DFT results

compound	space group	case	functional	remark	(0001) out-of-plane strain [%]
InGa<sub>2</sub>AlO<sub>6</sub>	R3	+1.5% biaxial strain parallel to (0001)	DFT (PBE)	-	-1.009
ZrSnSe<sub>4</sub>	P-3m1	+2.4% biaxial strain parallel to (0001)	PBE+D3(BJ)	-	-1.792
HgIn	R-3m	-2.4% biaxial strain parallel to (0001)	r2SCAN meta-GGA	doubtful: the k-mesh, or the interpolation on it, may be too coarse	1.882
Y<sub>3</sub>Sc<sub>2</sub>AlN<sub>6</sub>	P3m1	-2% biaxial strain parallel to (0001)	DFT (PBE)	-	0.908
SnPtSe<sub>4</sub>	P-3m1	+0.75% biaxial strain parallel to (0001)	rVV10	-	-1.241
AgAlSSe	R3m	-1.5% biaxial strain in the (0001) plane	DFT (PBE)	-	1.394
RuCu<sub>4</sub>Al<sub>10</sub>	R-3m	+0.8% biaxial strain parallel to (0001)	DFT (PBEsol)	-	-0.621
Cd2SSe	R3m	+0.5% biaxial strain in the (0001) plane	DFT (PBE)	-	-0.415
Mo<sub>2</sub>IrCo	P3m1	+0.5% biaxial strain parallel to (0001)	DFT (PBEsol)	-	-0.346
CdZn<sub>4</sub>Se<sub>5</sub>	R3m	-0.5% biaxial strain parallel to (0001)	DFT (PBEsol)	-	0.357
In<sub>7</sub>P<sub>6</sub>As	R3m	-0.8% biaxial strain parallel to (0001)	DFT (PBEsol)	-	0.492
W<sub>3</sub>ZrS<sub>4</sub>Se<sub>4</sub>	P-6m2	+2.4% biaxial strain parallel to (0001)	PBE+D3(BJ)	-	-1.016